Within rev-vdW-DF2 on r²SCAN+rVV10 geometries, the reaction Si-CH3 + H2S → Si-SH + CH4 of one molecule with one Si-CH3 bond in amorphous organosilicate dielectric (SiCOH) averaging 0.33 methyl groups per silicon atom (simulated as Si₃₀C₁₀O₅₅H₃₀) (mean value for 3 representative bonds) (remark: barely checked against measurements; the glass is a bond-switching model; probably about 0.2 eV too low, to judge by coupled cluster on molecules; at some sites the saddle has a second imaginary mode) is found to have an E(TS) − E(free molecule) − E(empty glass) of 2.37 eV and an energy barrier relative to the most stable pre-reaction complex at the bond of 2.77 eV.